formula  symmetry  theory  remark  magnetic moment [μB/atom]
Y2TiAl  #71  r²SCAN  the magnetic order is undecided  0.20
Ba6Cu2Nb5O21  #10  r²SCAN  -  0.00
Zr3Os4Zn  #229  r²SCAN  -  0.00
Zn2O  #131  r²SCAN  -  0.00
ScS2  #62  r²SCAN  -  0.00
MgFeGa  #15  r²SCAN  -  0.00
LuCuO3  #185  r²SCAN+U  -  0.00
AlF3 (aluminum trifluoride)  #160  r²SCAN  -  0.00
InAlSnO4  Pc  r²SCAN+rVV10  -  0.00
Zn4BeO5  #33  r²SCAN  -  0.00
PtO  Pmmm  r²SCAN  -  0.00
In6IrO12  R-3  r²SCAN  -  0.00
Ag4Cu5O10  #12  r²SCAN  the magnetic order is undecided  0.10
SrCu2Sn2Bi4  Cmmm  r²SCAN  -  0.00
CaZnMnN2  #156  r²SCAN  -  0.00
La2S3 (lanthanum(III) sulfide)  #115  r²SCAN+rVV10  -  0.00